DFT results

monoclinic Al2Ge2O7 in C2/m | DFT-r2SCAN | ΔE_f -2.4 eV per atom